With PBEsol, we obtain for Mg at the Ru(0001)/Si-terminated 3C-SiC(111) coincidence interface (one solute per 0.76 nm² of interface, lattice-matched at 4:3 surface cells with a 30° twist, mismatch strain of 1.4% and 1.4% taken up by SiC) (remark: the same calculation in r2SCAN missed its lab check; an idealized interface, with no sites tried inside the SiC; includes a transfer of charge that parted faces wouldn't have) a change in ideal work of separation per segregant atom, Rice-Wang thermodynamic model, segregant on the SiC fracture surface (negative if embrittling) of -1.20 eV.

With r2SCAN, we obtain for In solute at the Σ5(310)[001] STGB in fcc Rh (one impurity atom per 0.91 nm²) (remark: only its sign was checked against measurements) a change in Griffith work of interfacial separation per solute atom (Rice-Wang, negative if embrittling), solute at the energetically preferred site on either fracture surface of -1.03 eV and a change in work of separation per area, solute in the most favourable surface site on either side of the fracture of -0.18 J m-2.

With r2SCAN, we obtain for Cu substituting for Ru at the RuAl(110)/Ta-terminated WC-type TaN(0001) coincidence interface (one solute per 1.51 nm² of interface, lattice-matched at 6:10 surface cells with a 24.7° twist, mismatch strain of 1.6% and -0.5% taken up by TaN) (remark: this method missed its lab check; an idealized interface, with no sites tried inside the TaN; its electronic state is unsure; the host has moments that may be an artifact; the conductor would break within itself first) a change in ideal work of separation per segregant atom, Rice-Wang thermodynamic model, segregant on the RuAl fracture surface (negative if embrittling) of -0.61 eV and a change in work of separation per unit area, solute on the RuAl fracture surface of -0.06 J m-2.

With PBEsol, we obtain for Ti substituting for Sc at the coincidence interface of Al3Sc(111) with Ta-terminated WC-type TaN(0001) (one solute atom per 0.87 nm², matched at 1:4 surface cells, rotated by 0°, TaN strained by -1.6% and -1.6%) (remark: the same calculation in r2SCAN missed its lab check; an idealized interface, with no sites tried inside the TaN; the conductor would break within itself first) a change in ideal work of separation per segregant atom, Rice-Wang thermodynamic model, segregant on the TaN fracture surface (negative if embrittling) of 2.86 eV.

With RPBE, we obtain for C at the Ta Σ3 (112) symmetric tilt GB with [1-10] tilt axis (bcc) (one impurity atom per 0.80 nm²) (remark: only its sign in r2SCAN was checked against measurements) a change in Griffith work of interfacial separation per solute atom (Rice-Wang, negative if embrittling), solute at the energetically preferred site on either fracture surface of 0.28 eV.

With r2SCAN, we obtain for Zn_Si at the (131) twin boundary in C54 TiSi2 (1 solute atom per 0.73 nm², axes chosen with a < b < c) (remark: not checked against measurements) a change in Griffith work of interfacial separation per solute atom (Rice-Wang, negative if embrittling), solute at the energetically preferred site on either fracture surface of -0.36 eV, a change in work of separation per area, solute in the most favourable surface site on either side of the fracture of -0.08 J m-2 and a segregation energy at the free surface for the solute in its preferred site on either fracture surface, zero at a substitutional site in bulk TiSi2 (negative = segregates) of -0.92 eV.

Calculations on Be at the Σ5 (210)[001] symmetric tilt grain boundary in bcc Mo (one solute atom per 0.89 nm²) with RPBE (remark: only its sign in r2SCAN was checked against measurements) yield a change in Griffith work of interfacial separation per solute atom (Rice-Wang, negative if embrittling), solute at the energetically preferred site on either fracture surface of 0.11 eV.

With r2SCAN, we obtain for Ru at the W Σ3 (112) symmetric tilt GB with [1-10] tilt axis (bcc) (one impurity atom per 0.74 nm²) (remark: only its sign was checked against measurements) a change in Griffith work of interfacial separation per solute atom (Rice-Wang, negative if embrittling), solute at the energetically preferred site on either fracture surface of -0.75 eV and a change in work of separation per area, solute in the most favourable surface site on either side of the fracture of -0.16 J m-2.